Computed values

rhombohedral Cl6 Cu1 Li1 Sn2 (space group R3, no. 146) / HSE / calculated band-gap energy 3.62 eV
KMoTeO6 (space group P-31c) / r2SCAN shifted to the HSE06 gap / n∞ 2.10 / optical permittivity ε_opt 4.42 / refractive index at 589 nm 2.91 / zero-frequency electronic birefringence Δn(0) 0.457 / optical anisotropy Δn (589 nm) 1.454 / direct absorption onset at α = 1 μm⁻¹ 2.11 eV